When N₂H₄* → NH₂NH* + H* on Ir(111) already carrying 7.8 × 10¹⁴ F adatoms/cm² (1.03 nm² cell) is calculated with optB88-vdW//rev-vdW-DF2 (remark: the same calculation in rev-vdW-DF2 missed its lab check on clean surfaces' barriers; the barrier may be too high, as the path starts above the reactants' lowest state), the reaction barrier measured from the adsorbed reactant is 1.74 eV, the activation barrier for the back reaction starting from separately adsorbed products is 1.11 eV and the TS energy shift, covered minus clean surface, gas-referenced is -1.11 eV.

When the reaction O(surface) + 2 HF(g) → 2 F(surface) + H2O(g) on fluorinated rutile SnO₂(110) (4.7 terminal F/nm², 4.7 bridging F/nm²) after replacement of 3.1 O/nm² with 2 F each (1.29 nm² cell) is calculated with RPBE//r2SCAN+rVV10 (remark: not checked against measurements; a rebuilt layer, which a real surface needn't reach; sensitive to the slab's thickness), the mean differential reaction energy over the range from zero to this coverage is -0.29 eV and the average reaction energy from 2.3 per nm² to this coverage is -0.41 eV.